| crystal | case | theory | remark | standard deviation σ of the entire In, Ga and H hyperfine pattern in ESR [mT] | standard deviation of the full EPR spectrum due to In, Ga and H hyperfine splittings excluding the largest-contributing nucleus [mT] | fractional spin participation ratio in a supercell of approximately 170 atoms |
|---|---|---|---|---|---|---|
| a-InGaZnO4 (low density, 5.24 g/cc) | O vacancy holding one H (charge 0; as H on metal; the missing O was bonded to 2 Ga and 1 Zn; nearest metals Ga at 1.8 Å, Ga at 2.0 Å, Zn at 2.3 Å, In at 3.4 Å and In at 3.9 Å) | r2SCAN | not checked against measurements; a learned potential made the glass; it may ionize in a larger cell; this form is never the stable one in HSE06 | 160.1 | 22.5 | 0.025 |